Calculated properties

an optimally tuned hybrid (PBE-based, with a spin-orbit correction) run on KYSe2 (R-3m, no. 166) finished: min. direct gap minus E_g (optimally tuned hybrid DFT) = 0.99 eV
DFT-r2SCAN run on antiperovskite Mn3IrN (Pm-3m, no. 221) finished: stabilization energy of the lowest collinear or noncollinear state relative to the ferromagnet = 265 meV per magnetic atom
DFT-r2SCAN run on calcium magnesium carbonate (R-3c, no. 167) finished: theoretical band gap = 5.92 eV
DFT-r2SCAN run on YCd2 (P4/mmm, no. 123) finished: shear modulus μ = 19 GPa, elastic modulus = 51 GPa
r2SCAN+rVV10 run on Ba2YAlSe5 (P-1, no. 2) finished: E_form = -2.04 eV/atom
DFT-r2SCAN run on Ca3LaCu (Cmcm, no. 63) finished: mean atomic volume = 34.9 Å³ per atom
DFT-r2SCAN run on RaPtO3 (Pnma, no. 62) finished: mean atomic volume = 16.3 Å³ per atom
DFT-r2SCAN run on Zr3Pt3Sb4 (I-43d, no. 220) finished: net spin moment = 0.00 Bohr magnetons per atom
r2SCAN+rVV10 run on Sr2CuO2I2 (I4/mmm, no. 139) finished: mean atomic volume = 22.9 Å³ per atom
DFT-r2SCAN run on Sr5P2Cl4 (P2/m, no. 10) finished: theoretical direct band gap = 1.64 eV
r2SCAN+D4 run on (C2H4O)(Br2) (Cmcm, no. 63) finished: E_form = -0.15 eV/atom
DFT-r2SCAN run on ScZrNiSi2 (C2/m, no. 12) finished: mean atomic volume = 16.0 Å³ per atom